1. triclinic Be2B6O11 (P1): r2SCAN meta-GGA B_0 261 GPa
2. trigonal Rh2SbTe6 (P-3m1): r²SCAN+rVV10 volume 26 Å3/atom
3. TiGeMoO6 (P-421m): PET-OMat, harmonic, on a structure that the potential relaxed and DFT didn't lowest Γ-point optical phonon frequency from a machine-learned potential (negative if imaginary) -40 cm-1, ω_max(Γ) (MLIP, no LO-TO splitting) 749 cm-1, lowest phonon frequency at cell-doubling wavevectors from a machine-learning potential (negative if imaginary) -47 cm-1, largest imaginary phonon frequency from a machine-learning potential (given as negative, 0 if none) -47 cm-1, highest phonon wavenumber calculated with a machine-learning force field 770 cm-1
4. rhombohedral Ta5BN2 (R-3m): r2SCAN meta-GGA volume 13 Å3/atom